Na2SrCdCl6 (Fm-3m); PBEsol; electron effective mass: 0.43 m_e
ScTi2PdN (I4/mcm); rev-vdW-DF2 (remark: doubtful: it includes the strain energy of another functional's geometry); formation energy: -1.23 eV/atom
Pd2B (Pnnm); PET-MAD-S 1.6 (machine-learned potential) (remark: without LO-TO splitting); highest zone-center phonon: 568 cm-1
Li2O (P42/mnm); LDA; formation energy: -2.03 eV/atom [observed: Li2O (Fm-3m): formation enthalpy = -143.1 kcal/mol (298.15 K)]
Ag5Pt (Pmmm); r²SCAN; density of states within about 0.4 eV of the Fermi level: 0.292 states/eV per atom
PbSnSSe (R3m), +1.6% axial strain in the [1-100] direction; CHGNet 0.3.0 (machine-learned potential); energy relative to the unstrained cell: 0.242 meV/atom; uniaxial stress, positive in tension: 0.168 GPa
MgGa2O3Se (P1); SevenNet-l3i5 (machine-learned potential) (remark: without LO-TO splitting); highest zone-center phonon: 593 cm-1
TiAuZn2 (F-43m), on the lattice of TiPdZn2; r²SCAN; density of states within about 0.2 eV of the Fermi level: 0.442 states/eV per atom; mean Fermi velocity: 4.414 10⁵ m/s; Drude plasma energy (mean over directions): 4.517 eV; resistivity times mean free path, ρλ (mean over directions): 12.65 10⁻¹⁶ Ω m²
ordered Cd0.2Mg0.8O (I-4m2), sheared by +4.5% between the [001] and [100] axes; LDA; theoretical smallest direct gap: 1.869 eV
LaZnAsN (R3m); PBEsol; formation energy: -0.74 eV/atom
ZrSn2SSe5 (P3m1); PBEsol; electron effective mass: 0.43 m_e
RbAgTiF6 (P312); PBEsol; bulk modulus: 22 GPa
cubic spinel zinc germanate; RS-DDH; theoretical band gap: 4.10 eV [observed: Zn2GeO4 (R-3): band gap = 4.68 eV]
B2PSb (R3m), -1% axial strain in the [11-20] direction; r²SCAN; mean transverse strain: 0.135 %
palladium selenate (C2/c), +2.4% axial strain in the [100] direction; DD-RSH-CAM; theoretical band gap: 5.46 eV
SrAsH (R3m); PBEsol; formation energy: -0.74 eV/atom